Within PET-OMat-S (machine-learned potential), MgHfO3 (space group R3c) is found to have a mean lattice thermal conductivity at 300 K of 10.04 W/(m K), a lattice thermal conductivity across the c axis at 300 K of 9.664 W/(m K), a lattice thermal conductivity along the c axis at 300 K of 10.80 W/(m K) and a mean lattice thermal conductivity at 300 K with a single isotope of each element of 10.11 W/(m K). Within PET-OMAD-S (machine-learned potential), Zn2CdS3 (space group P3m1) is found to have a mean lattice thermal conductivity at 300 K of 11.12 W/(m K), a lattice thermal conductivity across the c axis at 300 K of 11.68 W/(m K), a lattice thermal conductivity along the c axis at 300 K of 10.01 W/(m K) and a mean lattice thermal conductivity at 300 K with a single isotope of each element of 11.75 W/(m K).